Relaxed structures from a DFT study of the aqueous cleavage of the Si-Si bond of SiH2(OH)-SiH3 (a cluster model of silicon) by F⁻ with NH4⁺; 3 further explicit waters, its parts already together

They can include metastable forms and fragments. Learned potentials proposed many of the starting structures.

The reactants' complex (1 F, 16 H, 1 N, 4 O and 2 Si atoms, singlet), relaxed in B3LYP-D4 in a continuum of water:
24
pbc="F F F"
O -2.032 0.052 -0.237
Si -1.731 0.811 -1.68
Si 0.263 2.063 -1.63
F -0.894 -2.14 0.19
N 0.503 -1 2.164
O -1.195 1.317 2.078
O 1.241 -2.035 -1.305
O 2.805 -0.649 0.478
H -1.589 -0.852 -0.075
H -1.668 -0.187 -2.784
H -2.873 1.726 -1.939
H 0.222 3.078 -0.544
H 1.449 1.195 -1.409
H 0.442 2.775 -2.926
H 0.643 -1.507 3.043
H -0.018 -0.116 2.336
H -0.061 -1.571 1.482
H 1.42 -0.791 1.716
H -1.604 0.921 1.272
H -1.915 1.375 2.724
H 1.019 -1.533 -2.104
H 0.392 -2.09 -0.785
H 2.882 0.268 0.173
H 2.298 -1.109 -0.238

The products' complex (1 F, 16 H, 1 N, 4 O and 2 Si atoms, singlet), relaxed in B3LYP-D4 in a continuum of water:
24
pbc="F F F"
O -0.935 -0.606 -0.89
Si -2.408 -0.665 -0.296
Si -0.411 1.409 2.655
F -2.378 -0.993 1.317
N 1.324 -1.539 0.237
O 2.626 0.985 0.09
O -0.102 -1.812 -3.138
O 0.382 1.663 -1.306
H -0.163 0.836 -1.143
H -3.141 0.625 -0.377
H -3.237 -1.764 -0.855
H 0.375 0.175 2.432
H -1.031 1.857 1.386
H -1.468 1.152 3.664
H 1.951 -0.705 0.235
H 1.199 -1.875 1.196
H 1.736 -2.287 -0.33
H 0.386 -1.239 -0.174
H 3.395 1.064 -0.493
H 0.489 2.477 3.158
H 0.094 -1.092 -3.755
H -0.443 -1.356 -2.321
H -0.099 2.371 -0.852
H 1.858 1.32 -0.443

An intermediate (1 F, 16 H, 1 N, 4 O and 2 Si atoms, singlet), relaxed in B3LYP-D4 in a continuum of water:
24
pbc="F F F"
O 0.82 -1.384 -2.125
Si 1.51 -1.171 -0.46
Si -0.446 -1.991 0.573
F 2.27 -0.841 1.202
N -0.537 2.277 -0.936
O 1.084 0.789 2.908
O -1.228 0.209 -2.684
O -1.196 1.69 1.723
H 0.687 -2.307 -2.389
H 1.659 0.284 -0.73
H 2.643 -2.108 -0.704
H -0.839 -3.303 -0.026
H -1.602 -1.079 0.328
H -0.375 -2.198 2.048
H -0.984 3.159 -1.205
H -0.845 1.508 -1.585
H 0.48 2.383 -1.006
H -0.791 2.042 0.057
H 1.543 0.16 2.296
H 0.904 0.275 3.709
H -0.49 -0.444 -2.499
H -2.04 -0.241 -2.407
H -1.838 0.964 1.738
H -0.389 1.328 2.174

An intermediate (1 F, 16 H, 1 N, 4 O and 2 Si atoms, singlet), relaxed in B3LYP-D4 in a continuum of water:
24
pbc="F F F"
O -1.77 -0.356 0.017
Si -1.921 -1.161 1.419
Si -0.658 -1.962 -2.471
F -0.441 -1.439 2.06
N 2.01 -0.053 1.083
O -0.609 2.084 -0.279
O 0.601 2.128 2.194
O 1.536 0.845 -1.548
H -1.437 -0.907 -0.837
H -2.512 -2.502 1.244
H -2.631 -0.321 2.399
H -1.44 -2.217 -3.749
H -0.079 -3.355 -2.277
H 0.573 -1.323 -3.115
H 1.469 -0.896 1.303
H 1.607 0.753 1.616
H 1.925 0.168 0.061
H 2.993 -0.197 1.336
H -1.135 1.252 -0.181
H -1.216 2.744 -0.646
H 1.098 2.945 2.349
H 0.126 2.27 1.341
H 1.146 0.128 -2.081
H 0.764 1.373 -1.239
